clean Ge(001)-2×1, reaction InCl3(g) → InCl2* + Cl* (dissociative adsorption; the two halves go to neighbouring atoms of two dimers in one row) at whichever two nearby dimer atoms give the lowest path (bare Ge and bare Ge), 2.56 nm² cell | RPBE//r2SCAN+rVV10 (remark: r2SCAN+rVV10 missed its lab check on barriers; a lower path may exist; a state with two lone dangling bonds may have a lower, spin-polarized form; other bonds change too; the saddle may be that of another motion) | activation energy for the back reaction: 0.31 eV